Simulation summary

monoclinic HfO$_2$, Al-for-Hf substitution complexed with a Sn-for-Hf substitution, charge 0, spin 1/2, about C1 symmetry, nucleus: O with 1 Al at 1.93 Å and 2 Hf at 2.02 to 2.04 Å, 2.63 Å from the atom with the most spin; DD-PBE0 on HSE06 geometries (remark: a lower, rearranged state exists); ¹⁷O isotropic hyperfine coupling constant -3.22 MHz; anisotropic ¹⁷O hyperfine coupling constant b (A∥ = a + 2b) -5.39 MHz; ¹⁷O quadrupole coupling constant -0.57 MHz; integrated spin magnetization in the atom's Voronoi volume 0.028 electrons
amorphous In-Ga mixed oxide with a molar In-to-Ga ratio of 1:2, In atom (bonded to 6 O; to 5 O without the defect; 3.96 Å from the defect) at interstitial H (charge -1; as H on metal; nearest metals Ga at 1.6 Å, Ga at 2.2 Å, Ga at 2.6 Å, In at 2.8 Å and Ga at 3.1 Å); HSE06 on r²SCAN geometries (remark: such values missed their lab check, which had only other elements; a learned potential made the glass; usually not the lowest form at this charge); ¹¹⁵In C_Q -258 MHz
one CO molecule on a suspended 1H-MoS$_2$ monolayer with a MoS₆ vacancy (one Mo plus its six S neighbours); rev-vdW-DF2 on r²SCAN+rVV10 geometries (remark: r2SCAN+rVV10 missed its lab check on the few such cases measured; the molecule can also react with the sheet); physisorption binding energy E$_b$ (negative for a bound state) -0.146 eV
amorphous In-Ga mixed oxide with a molar In-to-Ga ratio of 1:5, O atom (bonded to 1 In and 3 Ga; to 1 In and 2 Ga without the defect; 3.98 Å from the defect) at interstitial H (charge -1; as a hydroxyl; nearest metals Ga at 2.6 Å, In at 2.7 Å, Ga at 2.8 Å, Ga at 2.9 Å and Ga at 3.2 Å); r2SCAN (remark: such values missed their lab check; a learned potential made the glass; metals trap two of the electrons, and in HSE06 such forms are almost never as stable as charge +1; includes a lasting rearrangement of the glass; the sign means little, as η is near 1); ¹⁷O C_Q -2.74 MHz; electric field gradient asymmetry parameter 0.99
(001)-oriented anatase TiO$_2$ after surface hydroxylation (4.7 × 10¹⁴ terminal OH groups/cm²), surface O atom (bonded to 2 Ti, and to Hf of the adsorbate; 1.3 Å below the adsorbate-free surface's top heavy atom; one of 2 alike) beside intact adsorbed HfBr4, coverage = 0.78/nm2; r²SCAN ΔSCF on r²SCAN+rVV10 geometries (remark: its lab check passed, but had no case like this; the real surface's full reconstruction is left out); O 1s core ionization energy (relative to the vacuum level of the surface with no adsorbate, calibrated using one experimental peak) 535.45 eV; O 1s BE shift from the substrate signal -0.20 eV; O 1s initial-state shift vs. the substrate line -0.42 eV; final-state (screening) contribution to the O 1s binding energy shift from the substrate line 0.22 eV
α-quartz SiO$_2$(10-10) with 7.6 × 10¹⁴ vicinal silanols cm⁻², etch step (*O)3Si(OH) + HF(g) + HF(g) → (*O)2SiF(OH) + *OH + HF(g) (HF breaking the Si-O back bond, with a second HF as the proton's relay), computational cell spanning 1.31 nm² in the surface plane; HSE06-D3(BJ)//r²SCAN+rVV10 (remark: r2SCAN+rVV10 missed its lab check on barriers; a better way to the gas may need less); overall activation energy (maximum energy rise from any state to any later state, desorption included) 2.66 eV
SrTiO$_3$ glass, reaction Sr-O + HCl → Sr-Cl + H-O of one molecule with one Sr-O bond, for one 2.48 Å bond chosen for a low-energy transition state, attacked Sr bonded to 7 O, leaving O bonded to 1 Ti and 3 Sr at 96°, 98° and 156° to that bond; r²SCAN+rVV10 (remark: a learned potential made the glass); calculated HOMO–LUMO gap at Γ of the initial molecule-free cell 3.28 eV
fourth transition state in the aqueous cleavage of the Si-N bond of SiF3-N(SiH3)2 (a cluster model of silicon nitride) by water (helped by acetic acid), 3 further explicit waters, etchant at 1 mol/L, associative path; at this point: Si-N breaks; B3LYP-D4/C-PCM; Si-N bond distance (bond to the leaving group) 2.365 Å; imaginary frequency magnitude 163 cm-1
elementary step RuCl2(CO)3* → RuCl(CO)3* + Cl* on RuSi(110) (CsCl structure, Ru/Si termination) precovered with 5.1 Cl nm⁻², periodic surface cell of 0.97 square nanometres; harmonic transition-state theory on r²SCAN+rVV10//rev-vdW-DF2 (remark: the same calculation in rev-vdW-DF2 missed its lab check on clean surfaces' barriers; the surface itself rearranges; an adsorbed state may be short-lived; the layer rearranges into a higher form than its reference, and a lower one may exist; may be too fast, as any rise to the separated fragments isn't counted); log10 of the forward rate constant in s⁻¹ at 200 °C 11.6; log10 of the forward rate constant in s⁻¹ at 300 °C 11.9; log10 of the forward rate constant in s⁻¹ at 400 °C 12.1
CH3CHCHN(CH3)CH3 adsorbed on Ni/Si-terminated NiSi(010) (axes b < a < c); rev-vdW-DF2 (remark: this method missed its lab check); ΔE$_{ads}$ (negative for stable adsorption) -1.96 eV; formation energy referenced to gas-phase CH$_4$, NH$_3$ and H$_2$ 3.03 eV
the reaction CH3CH* → CH3C* + H* on Al-terminated NiAl(100); RPBE//rev-vdW-DF2 (remark: not checked against measurements); reaction energy for separately adsorbed reactants and products 0.08 eV
monoclinic BiSbTe$_3$ (No. 10), Be-for-Bi substitution, alloy with an ordered atomic arrangement; DD-RSH-CAM; shortest Be–Te separation, defect charge -1 2.39 Å; displacement of Be from the lattice site in charge state -1 1.09 Å